Cs2Na2Mg4As3P in I4mm by r²SCAN => mean atomic volume 29 Å³/atom
trigonal Ba₂PbS₃ in P-3m1 by PBEsol => mean atomic volume 30 Å³/atom
monoclinic Sr₉PN₅ in Cm by HSE06 => mean atomic volume 23 Å³/atom
rhombohedral Cd₂Hg₃STe₄ in R3m by PBEsol => mean atomic volume 32 Å³/atom
monoclinic LuScAu₂O₆ in P2/m, +3% biaxial strain in the (100) plane by r²SCAN => mean atomic volume 14 Å³/atom
rhombohedral GeSbTe₃ in R3m, -0.8% uniaxial strain along [1-100] by LDA => mean atomic volume 29 Å³/atom
Ti2MoNbC4 in P4mm by HSE06 => mean atomic volume 10 Å³/atom
tetragonal Cd₂ZnSe₃ in I-4m2, at 1.5 GPa by PET-OMat-S+D3(BJ) (machine-learned potential) => mean atomic volume 26 Å³/atom